DFT results

Al2 Ni1 O6 Ti1 in R3, #146
functional: r2SCAN+U
volume: 9 Å^3/atom

Au2CmBr5 in I4_1/amd, #141
functional: r2SCAN+rVV10
remark: the magnetic order is undecided
largest atomic magnetic moment: 6.71 Bohr magnetons
saturation magnetization: 0.00 T
absolute spin polarisation at the Fermi level: 0.00 %
min(E_non-FM) − E_FM: 0.0 meV per magnetic atom

K14LaTcSi4O20 in I-4
functional: r²SCAN
volume: 17 Å^3/atom

Br10 Co1 Er6 in P-1, #2
functional: r2SCAN+rVV10
mass per unit volume: 6.22 g/cm³
E_hull (compound itself excluded from the hull): 0 meV per atom